Computed values

Compound; Symmetry; System; Method; Result; measured
TiSiO4; Cmmm; -; N12; ΔHf -2.79 eV/atom; -
TaNb5S6; P-31m; +3% biaxial strain parallel to (0001), zero out-of-plane strain; HSE06 hybrid DFT; "density of states within about 0.4 eV of the Fermi energy 0.522 states/eV per atom; strain energy per atom 34.44 meV per atom; average in-plane normal stress (+ tensile, − compressive) 11.43 GPa"; -
Ba3La2Y2O9; R3; -; DFT (PBEsol); "direction-averaged optical dielectric constant 4.301; directionally averaged long-wavelength refractive index 2.074; extraordinary minus ordinary refractive index 0.026"; -
Pd4Se; P-421c; +1.2% strain applied along the [001] axis; OFR2; calculated band gap 0.00 eV; unstrained Pd4Se (P-421c): band gap = 0 eV (a metal, no gap)
WTi4C5; I4/m; -; PET-OMAD-S (machine-learned potential); "C44 142.0 GPa; ν_VRH 0.240; longitudinal sound speed in the polycrystalline material 8.275 km s⁻¹; S-wave velocity of the polycrystalline material 4.839 km s⁻¹; θD from elastic constants 744.0 K"; -
Hf5ScRu4Ga2; I4/mmm; -; PET-OMat-S (machine-learned potential); "S-wave velocity of the polycrystalline material 2.369 km s⁻¹; θD from elastic constants 303.7 K"; -
LiMgSb; P63mc; -; PBEsol+D3; hole conductivity effective mass (directional harmonic mean) 0.198 m_0; -
SrAuZnSi2; I-4m2; -; SCAN; density of states within about 0.2 eV of the Fermi energy 0.220 states/eV per atom; -